DFT results

MoSi2 [I4/mmm], cleavage through a sheet of Sb on Si sites in the (001) plane, C11b structure, 2.44 Sb per nm² or 1 per 4 primitive cells of the plane, neutral cell, cut between atomic planes 1.33 Å apart, with Si outermost on both sides; r2SCAN+rVV10 on r2SCAN geometries (remark: not checked against measurements); change in relaxed work of separation per Sb atom (bulk-to-surface segregation energy, negative if embrittling) -2.93 eV; relative change in relaxed work of separation with respect to the pure crystal -20.9 %; Griffith work of fracture after relaxation (both fracture surfaces together) 4.33 J/m2
CoSi2 [Fm-3m], cleavage through a sheet of Sb on Si sites in the (111) plane, fluorite-type structure, 2.05 Sb per nm² or 1 per 4 primitive cells of the plane, neutral cell, cut between atomic planes 1.53 Å apart, with Si outermost on both sides; RPBE on rescaled r2SCAN geometries (remark: not checked against measurements); change in relaxed work of separation per Sb atom (bulk-to-surface segregation energy, negative if embrittling) -2.19 eV; relative change in relaxed work of separation with respect to the pure crystal -26.6 %; Griffith work of fracture after relaxation (both fracture surfaces together) 1.927 J/m2